Simulation summary

When H interstitial near the o-Hf0.5Zr0.5O2(100)/a-Al2O3 interface (0.9 Å into the orthorhombic Hf0.5Zr0.5O2 from interface 2, bonded to 1 O at charge +1, bonded to 1 Al + 1 Hf + 1 Zr at charge -1, Fermi level at the VBM of orthorhombic Hf0.5Zr0.5O2, against H2 molecules) is calculated with HISS (remark: one site in one model; the H stays a proton, with its electrons on the stack's own atoms; not checked against measurements), the E^f (q = 0) is 2.33 eV.
We ran DD-PBE0 on an O vacancy occupied by a single H atom in amorphous Al-Sn-Zn-O (Al:Sn:Zn = 1:2:4) (site average, E_F at the conduction-band edge, referenced to ½O2 and ½H2) (remark: a learned potential made the glass; not checked against measurements; some of its traps are shallow in r2SCAN, and may ionise in a larger cell; at some sites another trap is over 1 eV lower) and found that its defect formation energy E^f[X^q] for q = -1 is 3.41 eV.
When C2H5 adsorbed on Ir(111) precovered with 1.9 hfac per nm² (1.61 nm² cell, hfac: hexafluoroacetylacetonate) is calculated with optB88-vdW//rev-vdW-DF2 (remark: the same calculation in rev-vdW-DF2 missed its lab check on clean surfaces), the E_form using CH4 gas and H2 gas as references is 0.71 eV.
When adsorbed H atom on H-precovered Ru(0001), precoverage 11.8 × 10¹⁴ cm⁻² (1.02 nm² surface supercell) is calculated with r²SCAN+rVV10//rev-vdW-DF2 (remark: the same calculation in rev-vdW-DF2 missed its lab check on clean surfaces), the formation energy relative to H2(g) is -0.62 eV and the weakening of adsorption relative to the clean surface (positive if weaker) is 0.11 eV.
We ran optB88-vdW//rev-vdW-DF2 on Rh(CH3)(CO)2 adsorbed on Rh(100) (remark: the same calculation in rev-vdW-DF2 missed its lab check) and found that its formation energy ΔE_f with respect to solid rhodium and gaseous CH4, H2O and H2 is 2.36 eV.
When SiH2I adsorbed on Ni-terminated δ-Ni2Si(100) (axes b < a < c) precovered with 2.9 CH2CHCH2 per nm² (1.05 nm² cell) is calculated with rev-vdW-DF2 (remark: this method missed its lab check on clean surfaces), the formation energy w.r.t. SiH4(g) + HI(g) + H2(g) is -1.89 eV.
We ran r²SCAN on V_O near the SiO2/polar-face 4H-SiC interface (model 3) (0.8 Å into the amorphous SiO2 from interface 1, the Si face, (0001), of 4H-SiC against SiO2, at a site bonded to 2 Si, Fermi level at the VBM of 4H-SiC, against O2 molecules) (remark: one site in one model; the carrier is trapped on other atoms nearby; not checked against measurements) and found that its E^f (q = -1) is 7.60 eV.
We ran RPBE//rev-vdW-DF2 on Ti(HCl)Cp(NH)Cl2 adsorbed on N/Ti-terminated TiN(100) (remark: the same calculation in rev-vdW-DF2 missed its lab check; a bond is so stretched that an adsorbate may be little more than its pieces; some starts fell apart, so it may be short-lived) and found that its E_f [Ti(s)/CH4(g)/HCl(g)/NH3(g)/H2(g) references] is 2.80 eV.